Computed values

## 2L In2S3 (α-In2Se3 type, fourfold sides outward, AbBcA BaCcB), strain: -2% biaxial, stacking order: bottom → top, anions: uppercase
r2SCAN+rVV10 results
remark: not checked against measurements; a layer's own planes slip at some shifts, so it may keep its form only by symmetry
interlayer spacing d (between the facing atomic planes): 3.029 Å
potential step ΔV (upper minus lower vacuum): 0.8 mV
rigid-layer shear (C) mode frequency: 14.2 cm^-1
rigid-layer compressional mode frequency: 25.3 cm^-1
atom-averaged electrostatic potential of the upper layer minus that of the lower layer: 0.6 mV
interlayer electron transfer (bottom to top): -0.27 ×10¹² cm⁻²

## polar orthorhombic (Pca21) HfO2 with Ca on 3.12% of the cation sites and Ta on 6.25% of the cation sites, stress-free, one quasi-random Hf29Ta2CaO64 cell, uniform polarization reversal through the tetragonal structure
r2SCAN results
remark: the same calculation in r2SCAN+rVV10 missed its lab check; real films switch at far lower fields
Ec,int from the path's maximum slope, forward direction: 16.4 MV/cm
Ec,int from the path's maximum slope, backward direction: 16.2 MV/cm

## bare CoSi2(111) slab whose topmost trilayer is Si–Co–Si, surface Co atom (bonded to 7 Si, and to Ga of the adsorbate; 0.5 Å below the adsorbate-free surface's top heavy atom) beside intact adsorbed GaCl3, adsorbed at an areal density of 0.91/nm²
r2SCAN ΔSCF on r2SCAN+rVV10 geometries results
remark: its lab check passed, but had no case like this; partly dissociated, with a bond stretched by over 18%; at best metastable, as a reacted form is lower
Co 2p3/2 relative binding energy (substrate line set to zero): 0.12 eV
initial-state contribution to the Co 2p3/2 core-level shift relative to the substrate peak: 0.18 eV
ΔBE_final(Co 2p3/2) vs. substrate peak: -0.06 eV

## aluminum (Al) (Fm-3m, #225), vacancy-assisted Cd migration, Al-site substitutional–vacancy pair, vacancy also on the Al site
optB86b-vdW on r2SCAN geometries results
remark: not checked against measurements
activation energy for migration in three dimensions: 0.57 eV
peak energy of the highest impurity–vacancy exchange step, measured from the most strongly bound impurity–vacancy pair: 0.28 eV
impurity–vacancy binding energy (positive if attractive): 0.10 eV

## amorphous GaZnO_x (Ga/Zn = 1/2), O atom (bonded to 1 Ga and 3 Zn; 3.30 Å from the defect) at an O vacancy holding two H (charge 0; as two H on metals; the missing O was bonded to 4 Zn; nearest metals Zn at 1.6 Å, Zn at 1.8 Å, Zn at 2.3 Å, Zn at 2.6 Å and Zn at 3.4 Å)
LAK on r2SCAN geometries results
remark: such values missed their lab check; a learned potential made the glass
¹⁷O NMR quadrupolar coupling parameter C_Q: 2.53 MHz

## the gas-phase ligand exchange CrO2Cl2 + SiH2I2 → CrO2ClI + SiH2ClI
transition-state theory with Eckart tunneling on ωB97M-V//ωB97X-D3(BJ) results
remark: not checked against measurements
high-pressure-limit log₁₀(reaction efficiency per collision) at 100 °C: -20.4
high-pressure-limit log₁₀(reaction efficiency per collision) at 200 °C: -17.3
high-pressure-limit log₁₀(reaction efficiency per collision) at 300 °C: -15.3
high-pressure-limit log₁₀(reaction efficiency per collision) at 400 °C: -13.9

## single Ni adatom on a free-standing WSe2 (2H) monolayer at 2% biaxial compression
r2SCAN+rVV10 results
remark: not checked against measurements
neutral defect formation energy referenced to fcc Ni: 2.36 eV

## OH-terminated α-cristobalite SiO2(101) with 4.9 single Si-OH groups per nm², band of the O-C stretch of CH3 bonded to O (the 2nd highest in wavenumber of 3 such; one mode per cell) at the reacting site before the step O-Hf(OMe)3* + H2S → O-Hf(OMe)2(SH)* + MeOH (earlier: Hf(OMe)4 monomer binds at O-H and loses OMe as MeOH), 1.6 nm² per periodic cell
r2SCAN+rVV10 results
average interatomic distance in the bonds that stretch: 1.415 Å
Cartesian force constant of the bonded pair projected onto the bond axis: 21.3 eV/Å²

## rutile GeO2 (P42/mnm), Sb on Ge's site next to a vacancy of O, charge +1, atom: Ge with 5 O at 1.80 to 1.90 Å, 2.1 Å from the defect
HSE06 ΔSCF on r2SCAN geometries results
remark: such values missed their lab check
change in germanium 2p binding energy from its perfect-crystal value: 0.38 eV

## SiH4 adsorbed on Si-terminated TaSi2(10-12) precovered with 7.9 Br per nm², slab cell with a surface area of 1.53 nm²
r2SCAN+rVV10//rev-vdW-DF2 results
remark: the same calculation in rev-vdW-DF2 missed its lab check on clean surfaces; the surface itself rearranges; it may split as it lands; an adsorbed state may be short-lived; the layer has a lower arrangement that the search missed; may include a further rebuilding of the surface; the clean surface was searched harder than the layer; it binds differently on the clean surface
shift in adsorption energy vs. the clean surface (positive if weaker): 0.71 eV

## sapphire (aluminum oxide), Si-Zn pair (Si_Al–Zn_Al), charge -1, spin 1/2, about C1 symmetry, nucleus: Zn with 6 O at 1.92 to 2.20 Å, part of the defect, 3.48 Å from the atom with the most spin
HSE06 results
remark: this charge is never the stable one; the isotropic part lacks core polarization
⁶⁷Zn principal hyperfine coupling constant (smallest in magnitude): 6.49 MHz
principal component of A(⁶⁷Zn) with the second-largest absolute value: 6.59 MHz
⁶⁷Zn A-tensor principal value (largest by magnitude): 7.32 MHz

## interstitial H near the interface of Al2O3 on In-terminated InP(001), 6.1 Å into the InP from interface 2, the lower cation-terminated (001) face of InP against Al2O3, bonded to 1 P at charge +1, bonded to 1 In at charge -1
r2SCAN results
remark: one site in one model; a metastable level in HSE06; its depth differs with its charge; the same calculation in HSE06 missed its lab check
E(0/-1) − EV, with EV of InP: 0.82 eV